With PBEsol, we obtain for substitutional Pd on the Co site in full-Heusler Co<sub>2</sub>MnGa (1-in-16 replacement) a unit cell dimension a of 5.667 Å, a mean distance between the dopant and its 8 nearest neighbours of 2.522 Å and a ΔV<sub>atom</sub>/V<sub>atom</sub> of 1.777 %. With r²SCAN, we obtain for titanium monotelluride (Pnma) a unit cell dimension a of 6.799 Å, a unit-cell parameter b of 3.780 Å and a cell length c of 6.713 Å. Calculations on a (101) thin film of YAuBi<sub>2</sub> (~8 Å slab cut parallel to the {112} planes of the tetragonal parent structure) with PBEsol yield a unit cell dimension a of 4.622 Å, a unit-cell parameter b of 10.52 Å, an average nearest-neighbor distance of 2.977 Å and a separation of the outermost nuclei along the surface normal of 7.541 Å. With r²SCAN, we obtain for In<sub>5</sub>Te<sub>2</sub>SeS<sub>2</sub> (R-3m) a unit cell dimension a of 4.164 Å, a cell length c of 52.66 Å, a crystallographic density D<sub>x</sub> of 6.126 g cm⁻³, an average nearest-neighbor distance of 2.905 Å and a minimum distance between any two atoms of 2.761 Å. With r²SCAN, we obtain for substitutional Cr on the Nb site in β-diniobium carbide (1-in-18 replacement) a unit cell dimension a of 5.400 Å, a cell length c of 4.921 Å, a mean distance between the dopant and its 3 nearest neighbours of 2.056 Å and a ΔV<sub>atom</sub>/V<sub>atom</sub> of -1.652 %. With r²SCAN, we obtain for substitutional Ag on the Nb site (site 1 of 2) in NbRh (Pmma) (1-in-12 replacement) a unit cell dimension a of 13.70 Å, a unit-cell parameter b of 2.846 Å, a cell length c of 4.807 Å, a mean distance between the dopant and its 12 nearest neighbours of 2.806 Å and a ΔV<sub>atom</sub>/V<sub>atom</sub> of -0.184 %. With r²SCAN+D3(BJ), we obtain for substitutional Se on the Te site (site 3 of 3) in Mo<sub>2</sub>V<sub>2</sub>S<sub>5</sub>Te<sub>3</sub> (Cm) (1-in-6 replacement) a unit cell dimension a of 26.37 Å, a unit-cell parameter b of 3.226 Å, a cell length c of 5.720 Å, a mean distance between the dopant and its 3 nearest neighbours of 2.494 Å and a ΔV<sub>atom</sub>/V<sub>atom</sub> of -1.292 %. With HSE06, we obtain for Na<sub>3</sub>Ag<sub>3</sub>Mn<sub>3</sub>Te<sub>5</sub>S (P31m) (intermediate pair configuration) (remark: not the ground state) a unit cell dimension a of 7.833 Å, a cell length c of 15.31 Å and a shortest S–S distance of 7.655 Å.